Simulation summary

r²SCAN+U gives LaBi8Fe7(BO3)16 (P-1) (remark: with spin-orbit coupling) a formation energy ΔEcp relative to the most competing phases of 31 meV/atom.
r²SCAN+rVV10 predicts that Zn2InGaAs2Te2 (Pm) has a formation energy ΔEcp relative to the most competing phases of 27 meV/atom.
r2SCAN predicts that W2Be (I4/mcm) has a formation energy ΔEcp relative to the most competing phases of 56 meV/atom and an electronic density of states at the Fermi level N(EF) of 0.31 per eV per atom.
r2SCAN predicts that KPbBiTeO6 (P21) has a formation energy ΔEcp relative to the most competing phases of 14 meV/atom.
r²SCAN+rVV10 gives CsCd2F5·2H2O (Immm) a formation energy ΔEcp relative to the most competing phases of 21 meV/atom.
r²SCAN+rVV10 gives Sr2Ca5Zn2As2Se6 (P-3m1) a formation energy ΔEcp relative to the most competing phases of 8 meV/atom.
r2SCAN predicts that Ta6Ga2Ge9As (C2) has a formation energy ΔEcp relative to the most competing phases of 48 meV/atom, a cohesive energy per atom of 5.30 eV per atom and an electronic density of states at the Fermi level N(EF) of 0.34 per eV per atom.
r2SCAN predicts that LiPa3O8 (Pm-3m) has a formation energy ΔEcp relative to the most competing phases of -30 meV/atom.
r2SCAN gives Sc3Hf3Hg2PbB8N (P3m1) a formation energy ΔEcp relative to the most competing phases of 74 meV/atom, a cohesive energy per atom of 5.88 eV per atom and an electronic density of states at the Fermi level N(EF) of 0.23 per eV per atom.
r²SCAN+D4 predicts that BiAl2O3F3 (P63cm) has a formation energy ΔEcp relative to the most competing phases of 5 meV/atom.
HSEsol predicts that Na8Mg9Al6SiP16 (P1) has a formation energy ΔEcp relative to the most competing phases of -21 meV/atom.
r2SCAN gives Ba2RhPd (P-3m1) a formation energy ΔEcp relative to the most competing phases of 42 meV/atom and an electronic density of states at the Fermi level N(EF) of 0.31 per eV per atom.
r²SCAN+rVV10 predicts that Ba3VSe5 (I4/mcm) has a formation energy ΔEcp relative to the most competing phases of 12 meV/atom and a cohesive energy per atom of 4.67 eV per atom.
r2SCAN predicts that KY2Th6Al14Te2 (P-6m2) (remark: with spin-orbit coupling) has a formation energy ΔEcp relative to the most competing phases of 41 meV/atom.
r2SCAN predicts that ThMg2Si2 (P-3m1) has a formation energy ΔEcp relative to the most competing phases of 27 meV/atom and an electronic density of states at the Fermi level N(EF) of 0.00 per eV per atom.
r2SCAN gives Sc2Hf14Ga5C10Br (P-6m2) a formation energy ΔEcp relative to the most competing phases of 34 meV/atom and an electronic density of states at the Fermi level N(EF) of 0.21 per eV per atom.
HSE06 predicts that AuTi2(PO4)3 (R-3c) (remark: with spin-orbit coupling) has a formation energy ΔEcp relative to the most competing phases of 52 meV/atom.
r2SCAN gives Pb2Zr11N10 (P-3m1) a formation energy ΔEcp relative to the most competing phases of 30 meV/atom and an electronic density of states at the Fermi level N(EF) of 0.28 per eV per atom.
r²SCAN+rVV10 predicts that SrSn2TeSe2 (P-3m1) has a formation energy ΔEcp relative to the most competing phases of 60 meV/atom.
r²SCAN+rVV10 gives TiSn2 (Fddd) a formation energy ΔEcp relative to the most competing phases of 50 meV/atom and an electronic density of states at the Fermi level N(EF) of 0.39 per eV per atom.
r²SCAN+rVV10 predicts that Si5C5H2 (P3m1) has a formation energy ΔEcp relative to the most competing phases of 25 meV/atom.
r2SCAN gives Ag2BiO4 (I41/a) a formation energy ΔEcp relative to the most competing phases of 9 meV/atom.
r²SCAN+U predicts that V2Si4O13 (C2) has a formation energy ΔEcp relative to the most competing phases of 68 meV/atom.
r²SCAN+rVV10 predicts that LiAl5Sb4Te2 (C2) has a formation energy ΔEcp relative to the most competing phases of 38 meV/atom.
r2SCAN gives Cs3Na2Ti8O18 (Pm) a formation energy ΔEcp relative to the most competing phases of 32 meV/atom and an electronic density of states at the Fermi level N(EF) of 0.11 per eV per atom.
r2SCAN gives CaBe8N6 (C2/m) a formation energy ΔEcp relative to the most competing phases of 59 meV/atom.
r2SCAN gives perovskite CaRhO3 a formation energy ΔEcp relative to the most competing phases of 41 meV/atom and a cohesive energy per atom of 5.09 eV per atom.
r²SCAN+U gives Ca3CrO5 (P4/nmm) a formation energy ΔEcp relative to the most competing phases of 58 meV/atom.
r²SCAN+rVV10 gives NaSb2Te2 (Immm) a formation energy ΔEcp relative to the most competing phases of 49 meV/atom and an electronic density of states at the Fermi level N(EF) of 0.16 per eV per atom.
r²SCAN+rVV10 gives Rb5Gd2Sc3O10 (Cmcm) a formation energy ΔEcp relative to the most competing phases of 18 meV/atom.
r²SCAN+rVV10 predicts that Mg7Br12 (R-3) has a formation energy ΔEcp relative to the most competing phases of 137 meV/atom.
r2SCAN predicts that La4Gd12Al16O47 (Pm) has a formation energy ΔEcp relative to the most competing phases of 24 meV/atom.